First-principles data

| compound | symmetry | system | functional | remark | result |
|---|---|---|---|---|---|
| Ni3In4Sn | P4mm | - | PBEsol | doubtful | D(E) averaged from about 0.2 eV below to about 0.2 eV above EF 0.430 states/eV per atom |
| LaCo | P63/mmc | - | LDA | doubtful: the run may have ended in a false, metastable or unconverged electronic or spin state | D(E) averaged from about 0.2 eV below to about 0.2 eV above EF 1.341 states/eV per atom; average Fermi velocity 2.102 10⁵ m/s; maximum spin magnetic moment on a single atom 0.000 μ_B |
| CdHgBeTe3 | I4mm | pressurized to 1 GPa | PBEsol | - | D(E) averaged from about 0.2 eV below to about 0.2 eV above EF 0.389 states/eV per atom |
| Ni3Si4 | C2/m | biaxial ε∥ = -1.2%, (010) plane | SG4 | doubtful: the k-mesh, or the interpolation on it, may be too coarse | D(E) averaged from about 0.2 eV below to about 0.2 eV above EF 0.331 states/eV per atom |
| TaCo3 | P63/mmc | - | PBEsol | - | D(E) averaged from about 0.2 eV below to about 0.2 eV above EF 0.945 states/eV per atom; relative energy vs. the R-3m polymorph 7.07 meV/atom |
| TiRuNi3Al3 | Amm2 | - | HSE06 | - | D(E) averaged from about 0.2 eV below to about 0.2 eV above EF 0.364 states/eV per atom |
| Pd8SeS | P-4 | - | r²SCAN | - | D(E) averaged from about 0.2 eV below to about 0.2 eV above EF 0.482 states/eV per atom |
| HfZr4Ag | P4/mmm | - | rMS-RPBEl | - | D(E) averaged from about 0.2 eV below to about 0.2 eV above EF 1.105 states/eV per atom |
| Ba2Fe2OSe2H2 | I4/mmm | - | r²SCAN | - | D(E) averaged from about 0.2 eV below to about 0.2 eV above EF 0.236 states/eV per atom; spin polarization around the Fermi energy -99.91 %; modulus of rigidity (Hill average) 33.49 GPa; modulus of elasticity (Hill average) 84.68 GPa; elastic stiffness coefficient c11 116.4 GPa; elastic stiffness coefficient c12 59.74 GPa |
| HfSnSe4 | C2/m | at the lattice parameters of HfSnS4 | TM | doubtful | D(E) averaged from about 0.2 eV below to about 0.2 eV above EF 0.207 states/eV per atom |
| Ca6Zn2N | Fm-3m | at the lattice parameters of Ca6Mg2N | AM05 | doubtful | D(E) averaged from about 0.2 eV below to about 0.2 eV above EF 0.830 states/eV per atom |
| Pt4Ag3Sn | I4/mmm | +2.4% biaxial strain in the (110) plane, other dimensions held | SG4 | doubtful: the k-mesh, or the interpolation on it, may be too coarse | D(E) averaged from about 0.2 eV below to about 0.2 eV above EF 0.369 states/eV per atom |
| Sc6In2N | Fm-3m | - | r²SCAN-L | - | D(E) averaged from about 0.2 eV below to about 0.2 eV above EF 1.028 states/eV per atom |
| Sc2IrAgAl4 | Amm2 | - | PBEsol | - | D(E) averaged from about 0.2 eV below to about 0.2 eV above EF 0.446 states/eV per atom |
| Fe2WCSn | P4/mmm | biaxial ε∥ = -1%, (001) plane | BLYP | - | D(E) averaged from about 0.2 eV below to about 0.2 eV above EF 0.596 states/eV per atom; spin polarization around the Fermi energy -42.66 %; maximum spin magnetic moment on a single atom 1.851 μ_B |
| L12 TiPd3 | Pm-3m | -1.2% uniaxial strain along [111] | r²SCAN | - | D(E) averaged from about 0.2 eV below to about 0.2 eV above EF 0.493 states/eV per atom; average Fermi velocity 2.294 10⁵ m/s; energy difference ΔE with respect to the unstrained lattice 2.097 meV/atom; uniaxial stress (tension positive) -3.693 GPa |
| TiOsFeAl | F-43m | (001) in-plane biaxial strain of +3.6%, no out-of-plane cell relaxation | PBEsol | - | D(E) averaged from about 0.2 eV below to about 0.2 eV above EF 0.824 states/eV per atom; average Fermi velocity 2.424 10⁵ m/s; spin polarization around the Fermi energy -70.76 %; maximum spin magnetic moment on a single atom 1.007 μ_B; MAE (positive for easy axis) -0.088 meV/atom; volumetric magnetocrystalline anisotropy Kmc (positive for easy axis, negative for easy plane) -1.003 MJ/m³ |
| LaLi3Al2 | P6/mmm | ε_[11-20] = +1%, uniaxial | SOGGA | doubtful: the cells may differ in a second way, such as a distortion that only some of them made, so their differences needn't come from the stated change | D(E) averaged from about 0.2 eV below to about 0.2 eV above EF 0.702 states/eV per atom |
| CaAu4In2Sn | R-3m | - | SOGGA | - | D(E) averaged from about 0.2 eV below to about 0.2 eV above EF 0.362 states/eV per atom |
| SnGe2STe2 | P-3m1 | at 3 GPa | LDA | - | D(E) averaged from about 0.2 eV below to about 0.2 eV above EF 0.032 states/eV per atom |
| CrIr2 | C2/m | - | r²SCAN | - | D(E) averaged from about 0.2 eV below to about 0.2 eV above EF 0.894 states/eV per atom; modulus of rigidity (Hill average) 191.7 GPa; modulus of elasticity (Hill average) 486.2 GPa; Hill-averaged Poisson ratio 0.268; polycrystalline P-wave velocity 5.766 km s⁻¹; vt (polycrystal) 3.246 km s⁻¹ |
| La5PAs4 | Immm | - | PBEsol | - | D(E) averaged from about 0.2 eV below to about 0.2 eV above EF 0.117 states/eV per atom |
| Pb3CdSe4 | P4/mmm | - | MS-B86bl | - | D(E) averaged from about 0.2 eV below to about 0.2 eV above EF 0.015 states/eV per atom |
| WC-type ZrTe | - | - | r²SCAN | - | D(E) averaged from about 0.2 eV below to about 0.2 eV above EF 0.142 states/eV per atom |
| Zn2LaSi2 | P4/mmm | - | HSE06 | - | D(E) averaged from about 0.2 eV below to about 0.2 eV above EF 0.232 states/eV per atom |
| TiNb3W3Al | R3 | - | HSE06 | - | D(E) averaged from about 0.2 eV below to about 0.2 eV above EF 0.390 states/eV per atom |
| MgPd5Al4 | P4/mmm | biaxial ε∥ = -3%, (100) plane | SCAN | - | D(E) averaged from about 0.2 eV below to about 0.2 eV above EF 0.329 states/eV per atom |
| Ir2Ga2Sn | P-3m1 | - | r²SCAN | - | D(E) averaged from about 0.2 eV below to about 0.2 eV above EF 0.456 states/eV per atom; modulus of rigidity (Hill average) 47.74 GPa; modulus of elasticity (Hill average) 130.9 GPa; elastic stiffness coefficient c11 234.1 GPa; elastic stiffness coefficient c12 118.8 GPa; elastic stiffness coefficient c13 137.8 GPa |
| Ta5Mn4Ni | P4/mmm | biaxial ε∥ = +2%, (001) plane | r²SCAN | - | D(E) averaged from about 0.2 eV below to about 0.2 eV above EF 0.577 states/eV per atom; energy difference ΔE with respect to the unstrained lattice 13.98 meV/atom; average of the two in-plane principal stresses (tension taken as positive) 8.086 GPa |
| FeMg6Ge2 | P-62m | (11-20) in-plane biaxial strain of -4.5%, no out-of-plane cell relaxation | HSE03 | - | D(E) averaged from about 0.2 eV below to about 0.2 eV above EF 0.276 states/eV per atom; spin polarization around the Fermi energy -19.20 %; maximum spin magnetic moment on a single atom 3.000 μ_B |
| Fe3N2 | I4/mmm | - | r²SCAN | - | D(E) averaged from about 0.2 eV below to about 0.2 eV above EF 0.660 states/eV per atom; spin polarization around the Fermi energy -42.18 %; maximum spin magnetic moment on a single atom 2.488 μ_B |
| Mn6O | P-31m | ε_[11-20] = -1.5%, uniaxial | PBEsol | - | D(E) averaged from about 0.2 eV below to about 0.2 eV above EF 1.162 states/eV per atom; energy difference ΔE with respect to the unstrained lattice 2.043 meV/atom; uniaxial stress (tension positive) -4.232 GPa |